First-principles data

r2SCAN+U run on Ni2Ag5F12 [C2/m] finished: dE_g/dP = -21.9 meV/GPa, calculated band-gap deformation potential dE_g/d ln V = 1.09 eV, calculated direct band gap deformation potential ∂E_g,dir/∂ln V = 1.69 eV, logarithmic volume derivative of the magnetic moment = 0.28, incompressibility K = 50.0 GPa
r2SCAN+U run on MnZn2SrF8 [I-4] finished: dE_g/dP = -6.4 meV/GPa, calculated band-gap deformation potential dE_g/d ln V = 0.51 eV, calculated direct band gap deformation potential ∂E_g,dir/∂ln V = 0.64 eV, logarithmic volume derivative of the magnetic moment = 0.00, incompressibility K = 79.0 GPa
r2SCAN+U run on Mo4CoK4O15 [P-1] finished: dE_g/dP = -39.5 meV/GPa, calculated band-gap deformation potential dE_g/d ln V = 1.61 eV, calculated direct band gap deformation potential ∂E_g,dir/∂ln V = 1.57 eV, logarithmic volume derivative of the magnetic moment = 0.00, incompressibility K = 40.7 GPa
r2SCAN meta-GGA run on half-Heusler NiHfSi finished: dE_g/dP = 7.9 meV/GPa, calculated band-gap deformation potential dE_g/d ln V = -1.31 eV, calculated direct band gap deformation potential ∂E_g,dir/∂ln V = 0.72 eV, incompressibility K = 166 GPa
r2SCAN meta-GGA run on La6Ge2VS14 [P3] finished: dE_g/dP = -10.6 meV/GPa, calculated band-gap deformation potential dE_g/d ln V = 0.68 eV, calculated direct band gap deformation potential ∂E_g,dir/∂ln V = 0.59 eV, logarithmic volume derivative of the magnetic moment = 0.04, incompressibility K = 63.7 GPa
r2SCAN+rVV10 run on Pd2S3 [Pmmn] finished: dE_g/dP = -67.9 meV/GPa, calculated band-gap deformation potential dE_g/d ln V = 1.87 eV, calculated direct band gap deformation potential ∂E_g,dir/∂ln V = 2.71 eV, incompressibility K = 27.6 GPa
r2SCAN+rVV10 run on struvite-type KMgAsO4·6H2O finished: dE_g/dP = 92.8 meV/GPa, calculated band-gap deformation potential dE_g/d ln V = -3.79 eV, calculated direct band gap deformation potential ∂E_g,dir/∂ln V = -4.60 eV, incompressibility K = 40.8 GPa
r2SCAN meta-GGA run on Cs2Mg(SeO4)2·6H2O [P21/c] finished: dE_g/dP = 84.3 meV/GPa, calculated band-gap deformation potential dE_g/d ln V = -2.04 eV, calculated direct band gap deformation potential ∂E_g,dir/∂ln V = -2.07 eV, incompressibility K = 24.2 GPa
r2SCAN+rVV10 run on Tl3SbS4 [P-1] finished: dE_g/dP = -139 meV/GPa, calculated band-gap deformation potential dE_g/d ln V = 3.13 eV, calculated direct band gap deformation potential ∂E_g,dir/∂ln V = 2.74 eV, incompressibility K = 22.6 GPa
r2SCAN+rVV10 run on C16H18N2O [P-1] finished: dE_g/dP = -137 meV/GPa, calculated band-gap deformation potential dE_g/d ln V = 1.32 eV, calculated direct band gap deformation potential ∂E_g,dir/∂ln V = 1.32 eV, incompressibility K = 9.6 GPa
r2SCAN+rVV10 run on CrAlLa3Se7 [P1] finished: dE_g/dP = -19.7 meV/GPa, calculated band-gap deformation potential dE_g/d ln V = 1.06 eV, calculated direct band gap deformation potential ∂E_g,dir/∂ln V = 0.79 eV, logarithmic volume derivative of the magnetic moment = 0.12, incompressibility K = 54.0 GPa
r2SCAN meta-GGA run on Pb3Si2O7 [R-3c] finished: dE_g/dP = -367 meV/GPa, calculated band-gap deformation potential dE_g/d ln V = 8.19 eV, calculated direct band gap deformation potential ∂E_g,dir/∂ln V = 8.19 eV, incompressibility K = 22.3 GPa
r2SCAN meta-GGA run on CdRb2O2 [Pbcn] finished: dE_g/dP = 64.2 meV/GPa, calculated band-gap deformation potential dE_g/d ln V = -2.73 eV, calculated direct band gap deformation potential ∂E_g,dir/∂ln V = -2.26 eV, incompressibility K = 42.5 GPa
r2SCAN meta-GGA run on VCu3Te3Se [R3m] finished: dE_g/dP = -9.5 meV/GPa, calculated band-gap deformation potential dE_g/d ln V = 0.34 eV, calculated direct band gap deformation potential ∂E_g,dir/∂ln V = -0.07 eV, incompressibility K = 35.5 GPa
r2SCAN+rVV10 run on Ag(C8H6ON4S)(PF6) [Cm] finished: dE_g/dP = -44.9 meV/GPa, calculated band-gap deformation potential dE_g/d ln V = 0.97 eV, calculated direct band gap deformation potential ∂E_g,dir/∂ln V = 0.97 eV, incompressibility K = 21.6 GPa
r2SCAN+U run on Ca2CoWO6 [R3] finished: dE_g/dP = -42.7 meV/GPa, calculated band-gap deformation potential dE_g/d ln V = 5.41 eV, calculated direct band gap deformation potential ∂E_g,dir/∂ln V = 3.61 eV, logarithmic volume derivative of the magnetic moment = 0.01, incompressibility K = 127 GPa